DFT results

regular As-As bond with added NH near the interface of Al2O3 on As-terminated GaAs(001), 1.0 Å deep in GaAs, interface 1, top As-terminated GaAs(001)/Al₂O₃ interface; TASK (remark: one site in one model; one charge is only metastable; a lower structure may be missing; the passivant doesn't stay bonded at the defect; the defect moves or rebonds away from this site; includes a wider rearrangement of the stack; the same calculation in HSE06 missed its lab check); transition level above valence band of GaAs (0/-1) -0.12 eV